Simulation summary

PBEsol ΔSCF on r2SCAN+rVV10 geometries run on adsorbate-free Ru(0001), surface Ru atom (bonded to 9 Ru, and to O of the adsorbate; level with the adsorbate-free surface's top heavy atom) beside intact adsorbed tBuOH, surface concentration Γ = 0.99 nm⁻² (remark: its lab check passed, but had no case like this) finished: Ru 3d5/2 core-level binding energy (CLBE, Fermi-level reference, aligned to one measured peak) = 279.85 eV, Ru 3d5/2 core-level shift with respect to the substrate line = -0.15 eV
r2SCAN ΔSCF on r2SCAN+rVV10 geometries run on amorphous HfO₂ surface at a coverage of 6.7 F atoms per nm², Ru atom (bonded to 10 C) of intact adsorbed Ru(EtCp)2, surface concentration Γ = 0.84 nm⁻² (remark: its lab check passed, but had no case like this; one small patch, and a learned potential made the glass; the surface is metastable, as it has a lower form; its calibration, in a metal, may not carry over; less sure for a transition metal in a compound) finished: binding energy E_b of the ruthenium 3d5/2 level with respect to the vacuum level of the surface without adsorbates (calibrated to one measured line) = 285.70 eV
HSE06 ΔSCF on r2SCAN+rVV10 geometries run on α-cristobalite SiO2(101) with 4.9 single silanols per nm², Ru atom (in a molecule with no bond to the surface; bonded to 8 C) of intact adsorbed RuCpEt(CO)2, coverage 0.61 per nm² (remark: its lab check passed, but had no case like this; its calibration, in a metal, may not carry over; less sure for a transition metal in a compound) finished: binding energy E_b of the ruthenium 3d5/2 level with respect to the vacuum level of the surface without adsorbates (calibrated to one measured line) = 287.46 eV
HSE06 ΔSCF on r2SCAN+rVV10 geometries run on hydroxylated monoclinic ZrO₂ (1̄11) facet with 4.5 μ-OH groups per nm², Ru atom (bonded to 7 C) of intact adsorbed tricarbonyl(1,3-cyclohexadiene)ruthenium, surface concentration Γ = 0.75 nm⁻² (remark: its lab check passed, but had no case like this; its calibration, in a metal, may not carry over; less sure for a transition metal in a compound) finished: binding energy E_b of the ruthenium 3d5/2 level with respect to the vacuum level of the surface without adsorbates (calibrated to one measured line) = 286.82 eV